DFT results

formula & space group & method & remark & net magnetization [μB per atom] \\
\hline
Ga$_3$SiCN$_3$ & Pm, no. 6 & r²SCAN & - & 0.00 \\
CoAl$_2$O$_4$ & Fd$\bar{3}$m, no. 227 & r²SCAN+U & - & 0.00 \\
rock salt CsF & Fm$\bar{3}$m, no. 225 & r²SCAN+rVV10 & - & 0.00 \\
SrCaTi2O6 & Cmcm & r²SCAN & - & 0.00 \\
CaPtSi$_3$ & I4mm, no. 107 & r²SCAN & - & 0.00 \\
Sr$_2$SnO$_4$ & Cmce, no. 64 & r²SCAN & - & 0.00 \\
alpha-VO(SO$_4$) & - & r²SCAN+U+rVV10 & the magnetic order is undecided & 0.14 \\
LiAu$_7$Al$_2$ & I4/mmm, no. 139 & r²SCAN & - & 0.00 \\